{"compound": "amorphous Ga-Zn oxide (Ga:Zn = 1:1)", "system": "Ga atom (bonded to 5 O; to 4 O without the defect; 2.49 Å from the defect) at interstitial H (charge +1; as a hydroxyl; nearest metals Zn at 2.5 Å, Ga at 2.5 Å, Ga at 2.5 Å, Ga at 2.6 Å and Zn at 2.8 Å)", "method": "LAK on r²SCAN geometries", "remark": "such values missed their lab check; a learned potential made the glass; includes a lasting rearrangement of the glass", "quadrupole coupling C_Q of ⁷¹Ga [MHz]": 24.1}
{"compound": "(001)-oriented polar orthorhombic Hf0.5Zr0.5O2 (space group Pca2_1) between short-circuited (110)-oriented tungsten electrodes", "system": "8 cation planes thick, ordered alloy, bcc W strained to fit the film, abrupt single-domain model, polarization counted from cubic fluorite, with Ti in place of all the outermost cations at its top interface, polarized toward the top interface", "method": "PBEsol on r²SCAN+rVV10 geometries", "remark": "the same calculation in HSE06 missed its lab check", "electron barrier (interface that the polarization points toward) [eV]": 1.86}